Q: What does r²SCAN give for shear displacement by [001] across the (110) plane in cobalt aluminide (space group Pm3̄m) (εxx = εyy = −2%, with x and y in the plane)?
A: The length of the slip vector, b is 2.767 Å.

Task: estimate the r²SCAN+rVV10 result for anatase TiO2 with 1 Si for Ti in 8 formula units ((101) film at -2% biaxial strain, space group Cm, the ideal anatase cell's axes) (remark: not checked against measurements; includes local shifts around the defects).
Answer: average polar displacement of Ti along a 0.004 Å, mean polar displacement Δ_Ti along b 0.000 Å, average polar displacement of Ti along c 0.010 Å and ionic polarization P_ion (nominal charges) 1.7 μC/cm²